{"compound": "4H-SiC", "system": "Ti_Si-Va_Si associate, in its lowest form at each charge", "method": "HSE06", "remark": "not checked against measurements", "lowest principal elastic dipole moment at charge -3 and E_F = E_v (positive sign: defect expands the lattice) [eV]": 8.7, "elastic dipole P_mid (intermediate eigenvalue, positive for outward expansion of the crystal), charge -3, E_F = VBM [eV]": 13.2, "elastic dipole tensor, max. principal value (q = -3, E_F at VBM, > 0 for expansion) [eV]": 15.1}
{"compound": "GaN", "system": "Fe_Ga-Be_i associate, in its lowest form at each charge", "method": "HSE06", "remark": "not checked against measurements", "lowest principal value of the force dipole tensor at defect charge q = 0 (positive when it dilates the crystal) [eV]": 8.4, "intermediate principal elastic dipole component, charge 0 (sign convention: positive = expansive) [eV]": 13.3, "maximum eigenvalue of the elastic dipole tensor P_ij for q = 0 (positive = expansive) [eV]": 17.4}
{"compound": "monoclinic HfO2", "space_group": "P2_1/c", "system": "Sn_Hf-Y_Hf associate, in its lowest form at each charge", "method": "HSE06", "remark": "the supercell may bias an open shell's anisotropy; not checked against measurements", "lowest principal elastic dipole moment at charge +1 and E_F = E_v (positive sign: defect expands the lattice) [eV]": 5.2, "elastic dipole P_mid (intermediate eigenvalue, positive for outward expansion of the crystal), charge +1, E_F = VBM [eV]": 16.4, "elastic dipole tensor, max. principal value (q = +1, E_F at VBM, > 0 for expansion) [eV]": 18.5}
{"compound": "ordered Hf0.5Zr0.5O2", "space_group": "Pc", "system": "Mg_Hf-Va_O associate, an ordered alloy, in its lowest form at each charge", "method": "r2SCAN", "remark": "not checked against measurements", "lowest principal elastic dipole moment at charge -2 and E_F = E_v (positive sign: defect expands the lattice) [eV]": -5.3, "elastic dipole P_mid (intermediate eigenvalue, positive for outward expansion of the crystal), charge -2, E_F = VBM [eV]": -2.1, "elastic dipole tensor, max. principal value (q = -2, E_F at VBM, > 0 for expansion) [eV]": 4.4}
{"compound": "c-BAs", "system": "Be_B-Si_B associate, in its lowest form at each charge", "method": "r2SCAN", "remark": "not checked against measurements", "lowest principal value of the force dipole tensor at defect charge q = 0 (positive when it dilates the crystal) [eV]": 16.0, "intermediate principal elastic dipole component, charge 0 (sign convention: positive = expansive) [eV]": 17.2, "maximum eigenvalue of the elastic dipole tensor P_ij for q = 0 (positive = expansive) [eV]": 17.4}
{"compound": "GaP", "system": "Mg_Ga-O_P associate, in its lowest form at each charge", "method": "HSE06", "remark": "not checked against measurements", "lowest principal elastic dipole moment at charge -1 and E_F = E_v (positive sign: defect expands the lattice) [eV]": -8.2, "elastic dipole P_mid (intermediate eigenvalue, positive for outward expansion of the crystal), charge -1, E_F = VBM [eV]": -7.4, "elastic dipole tensor, max. principal value (q = -1, E_F at VBM, > 0 for expansion) [eV]": 2.9}
{"compound": "β-Ga2O3", "system": "Ca_Ga-Va_O associate, in its lowest form at each charge", "method": "DD-r2SCAN", "remark": "not checked against measurements", "lowest principal elastic dipole moment at charge +1 and E_F = E_v (positive sign: defect expands the lattice) [eV]": 5.8, "elastic dipole P_mid (intermediate eigenvalue, positive for outward expansion of the crystal), charge +1, E_F = VBM [eV]": 11.5, "elastic dipole tensor, max. principal value (q = +1, E_F at VBM, > 0 for expansion) [eV]": 15.8}
{"compound": "θ-Al2O3", "system": "Si_i center, in the lowest form on its migration path", "method": "HSE06", "remark": "not checked against measurements", "lowest principal value of the force dipole tensor at defect charge q = 0 (positive when it dilates the crystal) [eV]": 6.8, "intermediate principal elastic dipole component, charge 0 (sign convention: positive = expansive) [eV]": 22.9, "maximum eigenvalue of the elastic dipole tensor P_ij for q = 0 (positive = expansive) [eV]": 46.6}
{"compound": "C", "space_group": "Fd-3m", "system": "N on C's site next to Sn on C's site, in its lowest form at each charge", "method": "DD-r2SCAN", "lowest principal elastic dipole moment at charge +1 and E_F = E_v (positive sign: defect expands the lattice) [eV]": 44.5, "elastic dipole P_mid (intermediate eigenvalue, positive for outward expansion of the crystal), charge +1, E_F = VBM [eV]": 49.0, "elastic dipole tensor, max. principal value (q = +1, E_F at VBM, > 0 for expansion) [eV]": 49.0}
{"compound": "Ni", "system": "Re_Ni-Va_Ni associate, in the lowest form on its migration path", "method": "RPBE", "remark": "a rival form or path lies close; this method missed its lab check", "lowest eigenvalue of the elastic dipole tensor (positive for lattice expansion) [eV]": 0.0, "second-largest principal component of the elastic dipole tensor (positive if the defect expands the lattice) [eV]": 0.1, "largest principal value of the elastic dipole tensor (positive for lattice expansion) [eV]": 0.1}
{"compound": "rutile GeO2", "system": "Cu_i center, in the lowest form on its migration path", "method": "r2SCAN", "remark": "a rival form or path lies close; not checked against measurements", "lowest principal elastic dipole moment at charge +1 and E_F = E_v (positive sign: defect expands the lattice) [eV]": 14.9, "elastic dipole P_mid (intermediate eigenvalue, positive for outward expansion of the crystal), charge +1, E_F = VBM [eV]": 17.9, "elastic dipole tensor, max. principal value (q = +1, E_F at VBM, > 0 for expansion) [eV]": 26.8}
{"compound": "Si", "system": "C_Si-Co_i associate, in its lowest form at each charge", "method": "DD-r2SCAN", "lowest principal value of the force dipole tensor at defect charge q = 0 (positive when it dilates the crystal) [eV]": -18.7, "intermediate principal elastic dipole component, charge 0 (sign convention: positive = expansive) [eV]": -15.1, "maximum eigenvalue of the elastic dipole tensor P_ij for q = 0 (positive = expansive) [eV]": -10.5}
{"compound": "diamond-cubic Ge", "space_group": "Fd-3m", "system": "In on Ge's site next to interstitial H, in its lowest form at each charge", "method": "DD-r2SCAN", "lowest principal value of the force dipole tensor at defect charge q = 0 (positive when it dilates the crystal) [eV]": 8.6, "intermediate principal elastic dipole component, charge 0 (sign convention: positive = expansive) [eV]": 9.4, "maximum eigenvalue of the elastic dipole tensor P_ij for q = 0 (positive = expansive) [eV]": 10.5}
{"compound": "cassiterite (SnO2)", "system": "Zn_Sn-H_i associate, in its lowest form at each charge", "method": "HSEsol", "remark": "the supercell may bias an open shell's anisotropy; not checked against measurements", "lowest principal value of the force dipole tensor at defect charge q = 0 (positive when it dilates the crystal) [eV]": -2.8, "intermediate principal elastic dipole component, charge 0 (sign convention: positive = expansive) [eV]": 2.4, "maximum eigenvalue of the elastic dipole tensor P_ij for q = 0 (positive = expansive) [eV]": 12.0}
{"compound": "cubic Y2O3", "space_group": "Ia-3", "system": "Si on Y's site next to interstitial O, in its lowest form at each charge", "method": "HSE06", "remark": "the pair may not be bound; not checked against measurements", "lowest principal elastic dipole moment at charge -3 and E_F = E_v (positive sign: defect expands the lattice) [eV]": 3.8, "elastic dipole P_mid (intermediate eigenvalue, positive for outward expansion of the crystal), charge -3, E_F = VBM [eV]": 7.5, "elastic dipole tensor, max. principal value (q = -3, E_F at VBM, > 0 for expansion) [eV]": 18.7}
{"compound": "AlN", "system": "Sc_Al-Y_Al associate, in its lowest form at each charge", "method": "HSE06", "remark": "not checked against measurements", "lowest principal elastic dipole moment at charge -1 and E_F = E_v (positive sign: defect expands the lattice) [eV]": 20.4, "elastic dipole P_mid (intermediate eigenvalue, positive for outward expansion of the crystal), charge -1, E_F = VBM [eV]": 33.1, "elastic dipole tensor, max. principal value (q = -1, E_F at VBM, > 0 for expansion) [eV]": 36.0}
{"compound": "Si2N2O", "space_group": "Cmc2_1", "system": "W_i center, in the lowest form on its migration path", "method": "HSE06", "remark": "the supercell may bias an open shell's anisotropy; not checked against measurements", "lowest principal elastic dipole moment at charge +2 and E_F = E_v (positive sign: defect expands the lattice) [eV]": -11.4, "elastic dipole P_mid (intermediate eigenvalue, positive for outward expansion of the crystal), charge +2, E_F = VBM [eV]": -2.2, "elastic dipole tensor, max. principal value (q = +2, E_F at VBM, > 0 for expansion) [eV]": 5.5}
{"compound": "alpha-quartz SiO2", "system": "Ge_Si-O_i associate, in its lowest form at each charge", "method": "r2SCAN", "remark": "the supercell may bias an open shell's anisotropy; not checked against measurements", "lowest principal elastic dipole moment at charge -1 and E_F = E_v (positive sign: defect expands the lattice) [eV]": 0.2, "elastic dipole P_mid (intermediate eigenvalue, positive for outward expansion of the crystal), charge -1, E_F = VBM [eV]": 2.8, "elastic dipole tensor, max. principal value (q = -1, E_F at VBM, > 0 for expansion) [eV]": 7.3}
{"compound": "monoclinic ZrO2", "space_group": "P21/c", "system": "Ta on Zr's site next to interstitial H, in its lowest form at each charge", "method": "r2SCAN", "remark": "the supercell may bias an open shell's anisotropy; not checked against measurements", "lowest principal elastic dipole moment at charge -1 and E_F = E_v (positive sign: defect expands the lattice) [eV]": -5.4, "elastic dipole P_mid (intermediate eigenvalue, positive for outward expansion of the crystal), charge -1, E_F = VBM [eV]": 0.2, "elastic dipole tensor, max. principal value (q = -1, E_F at VBM, > 0 for expansion) [eV]": 4.1}
{"compound": "cubic CaF2", "system": "N_i center, in the lowest form on its migration path", "method": "PBEsol", "remark": "the supercell may bias an open shell's anisotropy; not checked against measurements", "lowest principal elastic dipole moment at charge +1 and E_F = E_v (positive sign: defect expands the lattice) [eV]": 3.8, "elastic dipole P_mid (intermediate eigenvalue, positive for outward expansion of the crystal), charge +1, E_F = VBM [eV]": 7.7, "elastic dipole tensor, max. principal value (q = +1, E_F at VBM, > 0 for expansion) [eV]": 7.7}
{"compound": "zircon-type ZrSiO4", "system": "La_Zr-Va_O associate, in its lowest form at each charge", "method": "DD-r2SCAN", "remark": "not checked against measurements", "lowest principal elastic dipole moment at charge -1 and E_F = E_v (positive sign: defect expands the lattice) [eV]": 13.2, "elastic dipole P_mid (intermediate eigenvalue, positive for outward expansion of the crystal), charge -1, E_F = VBM [eV]": 20.3, "elastic dipole tensor, max. principal value (q = -1, E_F at VBM, > 0 for expansion) [eV]": 21.4}
{"compound": "MgO", "system": "Sc_Mg-H_i associate, in its lowest form at each charge", "method": "r2SCAN", "remark": "the pair may not be bound; not checked against measurements", "lowest principal elastic dipole moment at charge +2 and E_F = E_v (positive sign: defect expands the lattice) [eV]": 8.1, "elastic dipole P_mid (intermediate eigenvalue, positive for outward expansion of the crystal), charge +2, E_F = VBM [eV]": 13.5, "elastic dipole tensor, max. principal value (q = +2, E_F at VBM, > 0 for expansion) [eV]": 13.5}
{"compound": "β-Si3N4", "system": "Al_Si-Mg_Si associate, in its lowest form at each charge", "method": "HSE06", "remark": "the pair may not be bound; the supercell may bias an open shell's anisotropy; not checked against measurements", "lowest principal elastic dipole moment at charge -2 and E_F = E_v (positive sign: defect expands the lattice) [eV]": 18.2, "elastic dipole P_mid (intermediate eigenvalue, positive for outward expansion of the crystal), charge -2, E_F = VBM [eV]": 26.0, "elastic dipole tensor, max. principal value (q = -2, E_F at VBM, > 0 for expansion) [eV]": 26.9}
{"compound": "AlAs", "system": "Si_Al-Va_As associate, in its lowest form at each charge", "method": "HSE06", "remark": "the pair may not be bound; not checked against measurements", "lowest principal elastic dipole moment at charge +2 and E_F = E_v (positive sign: defect expands the lattice) [eV]": -0.2, "elastic dipole P_mid (intermediate eigenvalue, positive for outward expansion of the crystal), charge +2, E_F = VBM [eV]": -0.2, "elastic dipole tensor, max. principal value (q = +2, E_F at VBM, > 0 for expansion) [eV]": 0.4}